DFT results

At the DFT (r2SCAN) level, an O atom (bonded to 1 In, 1 Ga and 1 Zn; 3.30 Å from the defect) at an O vacancy holding one H (charge -1; as H on metal; the missing O was bonded to 2 In, 1 Ga and 1 Zn; nearest metals In at 1.3 Å, In at 2.1 Å, Ga at 2.3 Å, Zn at 2.7 Å and Ga at 3.4 Å) in amorphous InGaZnO4 (cooled at 3 K/ps) (remark: such values missed their lab check; a learned potential made the glass; metals trap two of the electrons, and in HSE06 such forms are almost never as stable as charge +1) shows a quadrupole coupling C_Q of ¹⁷O of 4.40 MHz and a field-gradient asymmetry η of 0.22.